{"formula": "O vacancy holding two H in amorphous In-Ga-Zn oxide (In:Ga:Zn = 1:2:1)", "case": "averaged over sites", "xc": "r2SCAN", "remark": "a learned potential made the glass; not checked against measurements", "reaction energy (eV/H) for vacancy filling from gaseous H₂, empty q = 0, filled q = 0, Fermi level pinned at the CBM, negative = favorable [eV]": 0.10, "reaction energy (eV/H) for vacancy filling from gaseous H₂, empty q = +2, filled q = 0, Fermi level pinned at the CBM, negative = favorable [eV]": 0.07}
{"formula": "reaction ReBr₄(g) + e⁻ → ReBr₃⁻(g) + Br(g)", "xc": "r2SCAN-D4//ωB97X-D3(BJ)", "remark": "not checked against measurements", "0 K thermochemical limit for the reaction [eV]": 0.59}
{"formula": "bare TiN(100) slab", "case": "reaction Ru(chd)(CO)3 → Ru(chd)(CO)2* + CO* (Ru(chd)(CO)3 = tricarbonyl(1,3-cyclohexadiene)ruthenium) at a full inhibitor layer of butanethiol (bound by BuSH → C4H9S* + ½ H2; 5.6 per nm²), less one molecule per cell,, surface cell area 1.78 nm², p = 10 Pa", "xc": "transition-state theory on rev-vdW-DF2//r2SCAN+rVV10", "remark": "not checked against measurements; an upper limit; from a constrained structure, not a true saddle; the inhibitors move aside, over an unknown barrier; the reference layer relaxed to a lower form; the true top may be higher; with estimated vibrations", "Arrhenius activation energy for reaction from the adsorbed state (250 °C) [eV]": 2.65, "common logarithm of the forward reaction rate coefficient (per second, from the adsorbed state) at 250 °C": -14.2, "log10 of the reactive sticking coefficient at 250 °C": -29.1}
{"formula": "amorphous multicomponent oxide with In, Ga and Zn cations in a mole ratio of 5:1:6", "case": "O atom (neighbours Zn at 1.94 Å (which has 3 O), In at 2.09 Å (6 O), In at 2.16 Å (6 O); 3.1 Å from the defect) at an O vacancy (charge 0; the missing O was bonded to 1 In, 1 Ga and 1 Zn; nearest metals Zn at 1.5 Å, Ga at 1.7 Å, In at 2.7 Å, Zn at 3.2 Å and Zn at 3.4 Å), 1 eV broadening, energies calibrated against the measured ZnO peak", "xc": "r2SCAN with a full core hole", "remark": "such values missed their lab check; a learned potential made the glass; it may ionize in a larger cell", "O K-edge onset energy (σ = 0.25 Mb) [eV]": 531.43, "intensity-weighted mean energy of the O K-edge absorption (528–548 eV) [eV]": 538.26, "location of the 1st of 5 maxima in the O K-edge absorption cross-section [eV]": 532.9, "position of the 2nd of 5 oxygen K-edge absorption peaks [eV]": 534.8, "O K-edge XANES peak position (peak 3 of 5) [eV]": 536.5, "energy of the 4th of 5 peaks in the oxygen K-edge X-ray absorption spectrum [eV]": 538.2}
{"formula": "silicon (Si)", "case": "Ta_Si, q = +1, Ta relaxed off-site, no electron–phonon scattering", "xc": "PBEsol (partly with r2SCAN force constants) + T-matrix and Boltzmann transport", "remark": "the same calculation in r2SCAN missed its lab check on dopants that give free carriers; from a small supercell, whose images affect the defect strongly", "defect concentration at which κ_latt(300 K) is 10% below its defect-free value [cm^-3]": 1.3e+18, "defect concentration at which κ_latt(300 K) is 50% below its defect-free value [cm^-3]": 2.9e+19}
{"formula": "alpha-quartz silicon dioxide", "sg": "No. 154", "case": "Hᵢ-C_O, spin-polarized, total moment 0 μB at charge state +1 and 1 μB at charge state 0", "xc": "DD-r2SCAN", "remark": "such values missed their lab check", "reorganization energy in charge state +1, from the optimized geometry of charge state 0 [eV]": 1.18, "mean number of phonons emitted (Huang–Rhys factor) on relaxing in charge state +1 from the charge 0 geometry": 21, "ħω_eff, charge state q = +1, along the +1/0 configuration coordinate [meV]": 46, "reorganization energy in charge state 0, from the optimized geometry of charge state +1 [eV]": 1.23, "mean number of phonons emitted (Huang–Rhys factor) on relaxing in charge state 0 from the charge +1 geometry": 21, "ħω_eff, charge state q = 0, along the +1/0 configuration coordinate [meV]": 50}
{"formula": "amorphous HfO₂ with 6.7 OH/nm²", "case": "HfCl4 adsorbed on a full inhibitor layer of 3-hexyne (bound by hexyne + H* → C6H11*; 2.5 per nm²), less one molecule per cell,, slab cell with a surface area of 1.19 nm²", "xc": "ωB97M-V//r2SCAN+rVV10", "remark": "not checked against measurements; one patch of a glass that a learned potential made", "ΔE_ads for the molecularly adsorbed state (negative = stable) [eV]": -2.07}
{"formula": "niobium metal (Nb)", "sg": "No. 229", "case": "migration of the hydrogen interstitial, H₂ pressure of 1 bar, dilute-solution approximation, neglecting tunneling and compound formation", "xc": "r2SCAN+rVV10 + harmonic transition-state theory on rescaled r2SCAN geometries and vibrations", "remark": "the same calculation in r2SCAN missed its lab check on activation energies; rough, as the barrier is comparable to kT; beyond the dilute limit, so only a formal value", "log10 P (permeability in atoms/m/s, T = 100 °C)": 23.8, "log10 P (permeability in atoms/m/s, T = 400 °C)": 21.8, "log10 P (permeability in atoms/m/s, T = 800 °C)": 20.8}
{"formula": "4H-silicon carbide", "sg": "No. 186", "case": "V_Si-V_C, 4H polytype, charge -3, spin 1/2, on the hexagonal site of C and the quasi-cubic site of Si, about Cs symmetry, nucleus: Si with 3 C at 1.87 to 1.90 Å, with the most spin", "xc": "r2SCAN on HSE06 geometries", "remark": "the isotropic part lacks core polarization", "Si-29 contact hyperfine constant [MHz]": -458, "²⁹Si anisotropic hyperfine parameter b (with A∥ = a + 2b) [MHz]": -49.3}
{"formula": "bare Mo(110) surface", "case": "surface Mo atom (bonded to 10 Mo, and to N of the adsorbate; 0.1 Å above the adsorbate-free surface's top heavy atom) beside intact adsorbed HNMe2, adsorption density 0.89 nm⁻²", "xc": "r2SCAN+rVV10", "shortest Mo–Mo bond length [angstrom]": 2.72, "largest bond length d(Mo–Mo) [angstrom]": 3.17, "molybdenum–nitrogen bond distance to the adsorbate [angstrom]": 2.32}
{"formula": "periodic (110) heterostructure of alternating B1-phase MgO and CaO layers", "case": "2 and 2 cation planes in turn, stress-free, space group Pmmn, pseudocubic axes a ≤ b, single domain at 0 K and fixed strain", "xc": "PBEsol", "remark": "not checked against measurements; r2SCAN+rVV10 misses the rise in permittivity seen in real (Be,Mg)O films", "min. principal dielectric constant (static)": 12.8, "median eigenvalue of the static permittivity tensor ε_s": 13.6, "largest principal static dielectric constant": 40.8}
{"formula": "amorphous TiO₂ with 4.1 OH/nm²", "case": "MoCl5 adsorbed on a full inhibitor layer of (dimethylamino)trimethylsilane (bound by SiMe3(NMe2) + H* → SiC3H9* + C2H7N; 3.4 per nm²), slab cell with a surface area of 1.46 nm²", "xc": "optB88-vdW//r2SCAN+rVV10", "remark": "not checked against measurements; one patch of a glass that a learned potential made", "ΔE_ads for the molecularly adsorbed state (negative = stable) [eV]": -0.71}
{"formula": "a-Si₃N₄ with 4.3 NH₂/nm² and 4.3 NH/nm²", "case": "Mo(CO)6 adsorbed on a full inhibitor layer of butyltrihydroxysilane (bound by Si(nBu)(OH)3 + NH2* → SiC4H11O3* + NH3; 3.4 per nm²), slab cell with a surface area of 1.16 nm²", "xc": "transition-state theory on r2SCAN+rVV10", "remark": "not checked against measurements; one patch of a glass that a learned potential made; the slab has a lower form; with estimated vibrations", "activation energy for molecular desorption from the Arrhenius equation at 250 °C [eV]": 0.37, "log10 of the prefactor of molecular desorption in s⁻¹ at 250 °C": 16.4, "common logarithm of k_des in s⁻¹ for the molecularly adsorbed species leaving intact at 150 °C": 12.0, "common logarithm of k_des in s⁻¹ for the molecularly adsorbed species leaving intact at 250 °C": 12.8}
{"formula": "amorphous In-Ga-Zn oxide (In:Ga:Zn = 2:1:1)", "case": "O atom (bonded to 2 In and 1 Zn; 3.37 Å from the defect) at an O vacancy holding two H (charge +2; as one H on metal and a hydroxyl; the missing O was bonded to 4 In; nearest metals In at 2.0 Å, In at 2.3 Å, In at 2.4 Å, In at 2.7 Å and In at 3.6 Å)", "xc": "r2SCAN", "remark": "such values missed their lab check; a learned potential made the glass; the sign means little, as η is near 1", "electric quadrupole coupling constant C_Q of the O-17 nucleus [MHz]": 3.47, "EFG asymmetry parameter η": 0.99}
{"formula": "amorphous InGaZnO4 (cooled at 270 K/ps)", "case": "Zn atom (bonded to 4 O at 1.92 to 2.02 Å) (the higher in coupling of 2 such), defect-free, quenched sample 1", "xc": "LAK on r2SCAN geometries", "remark": "such values missed their lab check; a learned potential made the glass", "⁶⁷Zn quadrupole coupling constant (C_Q) [MHz]": 21.7}
{"formula": "silicon oxycarbide (amorphous, 9 at% C, 0 at% H, model formula Si₄₂C₁₀O₆₄)", "case": "one NO molecule, passing through one cell's bottleneck ring (7 Si, 7 O), centered 2.29 Å from the nearest glass atom before insertion, nearest contact O···O = 2.50 Å", "xc": "r2SCAN+rVV10", "remark": "not checked against measurements; the glass is a bond-switching model; the search can miss sites where the gas takes an electron or reacts; the barrier is only a lower bound for its path", "percolation barrier for permeation through the glass, measured from the free gas [eV]": 0.42, "diffusion energy barrier ΔE_diff (top of the easiest pathway through the glass, with the lowest-energy site as zero) [eV]": 0.80, "ZPE correction to the activation energy of permeation [eV]": 0.05}
{"formula": "CH₂-adsorbed hydroxylated α-Al₂O₃ (0001) surface, 15.3 bridging OH groups/nm²", "case": "molecular adsorption, coverage 0.73 nm⁻²", "xc": "HSE06-D3//r2SCAN+rVV10", "remark": "not checked against measurements; at best metastable, as a reacted form is lower in r2SCAN+rVV10", "adsorption energy E_ads (negative = exothermic) [eV]": -1.52}
{"formula": "gas-phase dissociation BMe2(iPr) → BMe(iPr) + CH3", "xc": "B2GP-PLYP-D3(BJ)//ωB97X-D3(BJ)", "remark": "not checked against measurements", "BDE(0 K) [eV]": 4.32}
{"formula": "CH₃O* dissociation to HCHO* + H* at the (0001) surface of ruthenium", "xc": "rev-vdW-DF2", "remark": "this method missed its lab check", "barrier height from the adsorbed reactant to the transition state [eV]": 0.71}
{"formula": "Al in place of Hf paired with a vacancy of O at the 180° domain wall on (010) in polar orthorhombic (Pca21) HfO2", "case": "with the tetragonal pattern reversed and the polar layers in register, which is locally Pbca, charge +1, defect at (0, 0, 0) and (0.25, -0.25, 0.25) of the non-polar parent's cell, 3-fold O site, one defect per 53 Å² of wall", "xc": "HSE06 on r2SCAN+rVV10 geometries", "remark": "not checked against measurements; uncorrected for its images' field, which can attract the wall", "defect binding energy at the domain wall, where positive values favor binding [eV]": -0.005, "unsigned energy difference of the defect between the two domains [eV]": 0.001}
{"formula": "MAX-phase V₂GaC", "case": "after r2SCAN structural relaxation", "xc": "PBEsol + Boltzmann transport with a constant mean free path", "remark": "not checked against measurements", "three-axis average of the transverse orbital MR at a field-mean free path product of 100 T nm [%]": 0.94, "three-axis average of the transverse orbital MR at a field-mean free path product of 1000 T nm [%]": 25, "longitudinal orbital MR (three-axis average, field × mean free path = 100 T nm) [%]": 0.44, "longitudinal orbital MR (three-axis average, field × mean free path = 1000 T nm) [%]": 12}
{"formula": "substitutional Co–S vacancy complex, with Co at the W site, in freestanding monolayer 2H-WS₂", "xc": "r2SCAN+rVV10", "remark": "not checked against measurements", "pair binding energy (energy released on pairing) for neutral pair from neutral constituents [eV]": 1.68}
{"formula": "gas-phase formation of TaHBr₄ and AlH₂Br from TaBr₅ and AlH₃ via ligand exchange", "xc": "CCSD(T)//ωB97X-D3(BJ)", "remark": "not checked against measurements", "H(products) − H(reactants) at 298 K [kJ mol⁻¹]": -47.9}
{"formula": "aluminum antimonide (AlSb)", "case": "Cu_Al, in the q = -2 charge state", "xc": "HSE06", "remark": "its small supercell probably lowers the symmetry", "d_Cu–Sb (4 nearest Sb) [angstrom]": 2.56, "stretching force constant between copper and each of its 4 nearest antimony atoms [eV/Å²]": 3.6}